Calculated properties

Q: What does r²SCAN give for tetragonal Ba₄HfSnPb₂O₁₂ (space group I4/mmm) (remark: doubtful: it includes the strain energy of another functional's geometry)?
A: The mixing energy relative to Ba₂HfPbO₆ and Ba₂SnPbO₆ in the P4/mmm structure is -7.217 meV per atom.